Simulation summary

| compound | space group | case | theory | result |
|---|---|---|---|---|
| Ru | P63/mmc | solute Sn on the (0001) surface, unreconstructed, with the A step (close-packed, with a square microfacet), on the vicinal (01-19) surface with terraces 10.5 Å wide on average, between A and B steps in turn, one Sn per 8.1 Å of step, with Sn in place of a top-layer Ru atom at the step's foot | PBEsol | Δz above the unrelaxed step-edge atoms -1.67 angstrom; lateral offset from the unrelaxed step edge toward the lower terrace 1.70 angstrom; d_min(Sn-Ru) 2.66 angstrom |
| Cu | Fm-3m, cubic | manganese as a solute on the (100) face, (9 -1 1) vicinal slab, no reconstruction, steps ∥ [011], terraces 11.4 Å across, 1 step-bound Mn adatom/7.6 Å of step | PBEsol | Δz above the unrelaxed step-edge atoms -0.02 angstrom; lateral offset from the unrelaxed step edge toward the lower terrace 2.47 angstrom; d_min(Mn-Cu) 2.47 angstrom |
| Ni | Fm-3m | solute Au on the (111) surface, unreconstructed, with the A step (close-packed, with a square microfacet), on the vicinal (557) surface with terraces 12.0 Å wide, one Au per 7.3 Å of step, with Au in place of a step-edge Ni atom | PBEsol | Δz above the unrelaxed step-edge atoms 0.17 angstrom; lateral offset from the unrelaxed step edge toward the lower terrace 0.09 angstrom; d_min(Au-Ni) 2.52 angstrom |
| Pd | Fm-3m | solute Cd on the (111) surface, unreconstructed, with the A step (close-packed, with a square microfacet), on the vicinal (557) surface with terraces 13.4 Å wide, one Cd per 8.2 Å of step, with Cd in place of a top-layer Pd atom at the step's foot | PBEsol | Δz above the unrelaxed step-edge atoms -1.96 angstrom; lateral offset from the unrelaxed step edge toward the lower terrace 1.65 angstrom; d_min(Cd-Pd) 2.72 angstrom |